Er2O2Se (space group P-3m1)
functional: GGA-PBEsol
magnetic moment: 1.18 μB/atom

LaRhGa4Ge2 (space group P4/mmm)
functional: PET-OMat-S (machine-learned potential)
volume: 19.6 Å³/atom

CrAsSe (space group P213)
functional: mBEEF
magnetic moment: 1.00 μB/atom

palmierite-type Ba3Nb2O8 (space group R-3m), Ir substituting for Nb, 1 in 4
functional: DFT-LDA
remark: doubtful: it includes the strain energy of another functional's geometry
substitution energy: 9.17 eV

NiCu2Al (space group R3m)
functional: PET-OMat-S (machine-learned potential)
remark: without LO-TO splitting
highest zone-center phonon: 343 cm-1

purple plague (AuAl2) (space group Fm-3m), Mg_Al center, x_Mg = 12.5%
functional: r²SCAN
remark: doubtful
density of states within about 0.4 eV of the Fermi level: 0.360 states/eV per atom

In2Al2NAs3 (space group Amm2), As_N^{0} center, 32-atom supercell
functional: HSE
density of states within about 0.4 eV of the Fermi level: 0.074 states/eV per atom

CaRuIrSi2(100) slab (space group I-4m2), 6.2 Å thick film
functional: HSE12s
calculated band gap: 0.00 eV

CaLaZnIn (space group F-43m), Pb_In center, 1 of 8 replaced
functional: r²SCAN
lattice constant a: 7.654 Å
mean distance from the doped site to its 8 nearest neighbours: 3.327 Å
change in volume per atom: 0.306 %

Y6GaAs2Se3 (space group C2/m), As_Se^{0} center (site 1 of 2), 36-atom supercell
functional: HSE
density of states within about 0.4 eV of the Fermi level: 0.218 states/eV per atom

Li3IrO4 (space group P-1), V_O^{0} center (next to 1 Ir and 5 Li), 32-atom supercell
functional: AM05
remark: doubtful: the moment doesn't fit the electron count, so bands are partly filled on this k-mesh
net spin moment of the cell: 0.845 μB
largest spin moment on one atom: 0.873 μB

TaNb2 (space group Cmmm), Ta_Nb^{0} center (next to 8 Nb), Ta-rich environment, 24 atoms per supercell
functional: HSE
remark: doubtful: it includes the strain energy of another functional's geometry
formation energy: 0.01 eV

Ta3VN4 (space group P-6m2), Vac_Ta^{0} center (site 2 of 2), 32-atom supercell
functional: SCAN+rVV10
remark: doubtful
net spin moment of the cell: 0.244 μB
largest spin moment on one atom: 0.065 μB

scandium oxyiodide (ScOI) (space group C2/m), 2D sheet, 2 monolayers
functional: r2SCAN+D3(BJ)
ionization potential: 6.02 eV

Ba3CaTe4 (space group P2/c)
functional: GGA-PBEsol
formation energy: -1.73 eV/atom

LiSrP (space group P63/mmc), (11-20) surface, 8.7 Å film
functional: GGA-PBEsol
surface energy: 0.92 J/m2

Y2Ni2Te (space group P-6m2), (11-20) surface, 6.0 Å film
functional: r²SCAN
work function: 3.71 eV

IrBiSb(100) slab (space group P21/c), 6.1 Å thick film
functional: r²SCAN
work function: 4.36 eV

chalcopyrite MgSnSb2(110) slab, 4.6 Å thick film
functional: GGA-PBEsol
ionization potential: 5.12 eV

InCoF6 (space group R-3)
functional: r2SCAN+rVV10
remark: doubtful: the run may have ended in a false, metastable or unconverged electronic or spin state
density of states within about 0.4 eV of the Fermi level: 0.346 states/eV per atom
spin polarisation near the Fermi level: -99.97 %

SnGeSi10 (space group P3m1), V_Ge^{0} center, 48-atom simulation cell, with respect to the elemental phases
functional: r²SCAN
formation energy: 3.46 eV

Sc5Sb4S(110) slab (space group I4/mmm), 11.4 Å thick film
functional: r2SCAN+SOC
work function: 4.02 eV

Ta5Rh (space group P4/mmm)
functional: r2SCAN+D3(BJ)-ATM
volume: 17.1 Å³/atom

TaSnSSe3, Bi_Se center (next to 1 Sn and 2 Ta) in a sheet, x_Bi = 16.7%
functional: WC
remark: doubtful
work function: 4.96 eV